First-principles data

[HSE06] O vacancy in the vicinity of the a-Al2O3/a-ZrO2 interface, 0.3 Å into the amorphous Al2O3 from interface 2, at a site bonded to 1 Al + 2 Zr (remark: one site in one model; one charge is only metastable; the defect moves or rebonds away from this site; not converged with the cell's size; a lower structure may be missing; this method missed its lab check): (+2/+1) charge transition level above the a-ZrO2 VBM = 5.72 eV, conduction band minimum of amorphous ZrO2 minus the (+2/+1) charge transition level = -0.65 eV, (+2/+1) charge transition level above the a-Al2O3 VBM = 5.33 eV, conduction band minimum of amorphous Al2O3 minus the (+2/+1) charge transition level = 0.11 eV